| Compound | Symmetry | Case | Theory | Remark | Calculated band gap [eV] | experimental value |
|---|---|---|---|---|---|---|
| LuO2 | P-1 | cell parameters taken from LaO2 | r²SCAN+SOC | - | 0.0 | - |
| PtSSe | R-3m | +1.8% shear deformation between [1-100] and [0001] | sX-LDA | doubtful: the gap is so narrow that the bands may be crossed or inverted | 0.1 | - |
| YAgOTe | R-3m | - | GW (G0W0 from HSE06) | - | 1.1 | - |
| As2Sb2SeSTe4 | P2/m | - | SCAN0 | - | 0.8 | - |
| HfWIn4 | F-43m | - | HSE06 | - | 0.0 | - |
| W3Mo3Ru2 | P-4m2 | - | HSE06 | - | 0.0 | - |
| B2 TiRu | Pm-3m | - | r²SCAN-L | - | 0.0 | band gap 0 eV (B2, a metal, no gap) |
| cupric oxide (CuO) | F-43m | +2.4% axial strain along [110] at fixed cross-section | HISS | - | 0.0 | - |
| CsCl-type LuPd | Pm-3m | - | LDA | - | 0.0 | - |
| HfW4Se10 | P-3m1 | - | r2SCAN | - | 0.0 | - |
| SiGe | Cm | at a pressure of 3 GPa | HISS+SOC | - | 1.2 | Si0.5Ge0.5 (alloy, amorphous): optical gap 1.45 eV (film, hydrogenated a-Si,Ge:H, about 50 at.% Ge, glow discharge, Tauc plot) |
| Sc4BSe3 | Cmmm | - | HSE06 | - | 0.0 | - |